Calculations on LiBe2P2 (P-3m1) with PBEsol yield an ω_ln of 17.8 meV, a defect-free London length λ_L of 57 nm, a superconducting coherence length in the clean limit of 108 nm, a relative spread of the superconducting gap Δ_k across the Fermi surface of 24 % and a λ⟨ω²⟩ of 826 meV².

With PBEsol, we obtain for ScBe5 (P6/mmm) an ω_ln of 41.0 meV and a λ⟨ω²⟩ of 808 meV².

With PBEsol, we obtain for BaCuGe (P-6m2, #187) an ω_ln of 10.2 meV, a defect-free London length λ_L of 60 nm, a superconducting coherence length in the clean limit of 221 nm, a relative spread of the superconducting gap Δ_k across the Fermi surface of 45 % and a λ⟨ω²⟩ of 88 meV².

With PBEsol, we obtain for Li2CaGe2 (R-3m, #166) an ω_ln of 15.8 meV and a λ⟨ω²⟩ of 115 meV².